DFT results

Calculations on Zr2SiC (P63/mmc) with rVV10 (remark: doubtful: it includes the strain energy of another functional's geometry) yield a formation energy of -0.74 eV per atom.
With GAM, we obtain for GaAlO3 (P2/m) an electron effective mass of 0.40 electron masses.
With HSE06, we obtain for HP-clinoenstatite MgSiO3 (+5.4% shear, axes [001] and [010]) a calculated band gap of 6.63 eV. In the lab, unstrained MgSiO3 (enstatite, Pbca) shows a band gap of 8.8 eV (300 K, normal-incidence specular reflectance).
With r2SCAN, we obtain for kyanite (Al2SiO5) (P-1) (uniaxial strain ∥ [100]: -2.4%) a hole mass (harmonic mean over directions) of 2.571 m_e and a uniaxial stress, positive in tension of -9.115 GPa.